First-principles data

When the Nb₄CN₂ (100) surface (space group I4̄m2, #119) (thickness t = 4.4 Å) is calculated with GGA-PBE, the density of electronic states g(E) within roughly 0.2 eV on either side of the Fermi level is 0.588 states/eV per atom.
We ran GGA-PBEsol on the (11-20) surface of CV2 (space group P-3m1) (5.7 Å film) and found that its density of electronic states g(E) within roughly 0.2 eV on either side of the Fermi level is 0.774 states/eV per atom, its spin polarization near EF is 8.96 % and its largest single-site spin moment (m_max) is 0.555 μB.
When the Zn₂Al₃ (010) surface (space group Immm, #71) (thickness t = 14.2 Å) is calculated with GGA-PBEsol, the density of electronic states g(E) within roughly 0.2 eV on either side of the Fermi level is 0.347 states/eV per atom.
We ran DFT-LDA on the bcc In (110) surface (thickness t = 8.1 Å) (remark: doubtful) and found that its density of electronic states g(E) within roughly 0.2 eV on either side of the Fermi level is 0.493 states/eV per atom.
When a (0001) film of Mg3Au (about 8 Å thick, with Sc for the outermost Mg) is calculated with DFT-LDA, the density of electronic states g(E) within roughly 0.2 eV on either side of the Fermi level is 0.687 states/eV per atom.
When the (110) surface of Co2PdNi2 (space group I4mm) (3.5 Å film) is calculated with r²SCAN, the density of electronic states g(E) within roughly 0.2 eV on either side of the Fermi level is 0.945 states/eV per atom, the spin polarization near EF is -61.92 % and the largest single-site spin moment (m_max) is 2.126 μB.
When the NbWMo₂ (010) surface (space group Cmm2, #35) (thickness t = 4.5 Å) is calculated with r2SCAN+rVV10, the density of electronic states g(E) within roughly 0.2 eV on either side of the Fermi level is 0.932 states/eV per atom.
When the La₂Ni₂In (100) surface (space group P4/mbm, #127) (thickness t = 3.8 Å) is calculated with DFT-LDA, the density of electronic states g(E) within roughly 0.2 eV on either side of the Fermi level is 0.763 states/eV per atom.
When the B2 GaCo (110) surface (space group Pm3̄m, #221) (thickness t = 16.3 Å) is calculated with MS2, the density of electronic states g(E) within roughly 0.2 eV on either side of the Fermi level is 0.467 states/eV per atom.
We ran r²SCAN on the MoN (101̄0) surface (space group P6₃/mmc, #194) (thickness t = 4.9 Å) and found that its density of electronic states g(E) within roughly 0.2 eV on either side of the Fermi level is 0.479 states/eV per atom.
We ran r²SCAN on TiCrN₂ (space group P4/mmm, #123) and found that its density of electronic states g(E) within roughly 0.2 eV on either side of the Fermi level is 0.292 states/eV per atom, its mean Fermi velocity ⟨vF⟩ is 6.237 10⁵ m/s, its spin polarization near EF is -21.59 % and its largest single-site spin moment (m_max) is 2.603 μB.
When the SrSnP (100) surface (space group P4/nmm, #129) (thickness t = 8.6 Å) is calculated with r²SCAN, the density of electronic states g(E) within roughly 0.2 eV on either side of the Fermi level is 0.328 states/eV per atom.
We ran GGA-PBE on Ni₂PdSb₄ (space group C2/m, #12) and found that its density of electronic states g(E) within roughly 0.2 eV on either side of the Fermi level is 0.519 states/eV per atom.
We ran WC on the 4H-Ag (0001) surface (thickness t = 12.1 Å) and found that its density of electronic states g(E) within roughly 0.2 eV on either side of the Fermi level is 0.289 states/eV per atom.
We ran GGA-PBE on the PdAu₃ (100) surface (space group C2/m, #12) (thickness t = 14.1 Å) and found that its density of electronic states g(E) within roughly 0.2 eV on either side of the Fermi level is 0.388 states/eV per atom.
When hexagonal close-packed Ti is calculated with DFT-LDA, the density of electronic states g(E) within roughly 0.2 eV on either side of the Fermi level is 1.082 states/eV per atom and the mean Fermi velocity ⟨vF⟩ is 2.702 10⁵ m/s.